Simulation summary

According to LAK ΔSCF on r2SCAN geometries, a random atom in amorphous form of InGaZnO₄ (defect-free) (remark: not checked against measurements; a learned potential made the glass) has a site-averaged In 3d CLS (16 sites, site BE minus mean In BE in the defect-free film) of -0.02 eV, a XPS binding-energy shift of In 3d from the indium average in the defect-free film (lowest value among 16 sites) of -0.39 eV, an In 3d core-level binding energy shift relative to the In average in the defect-free film (maximum over 16 sites) of 0.61 eV, a dispersion (1 s.d.) of indium 3d core-level shifts among 16 sites of 0.31 eV, an In 3d core-level shift (CLS) averaged over the 10 sites with 5 O as bonded neighbours and referenced to the mean In binding energy in the defect-free film of -0.06 eV and an In 3d core-level shift (CLS) averaged over the 6 sites with 6 O as bonded neighbours and referenced to the mean In binding energy in the defect-free film of 0.03 eV.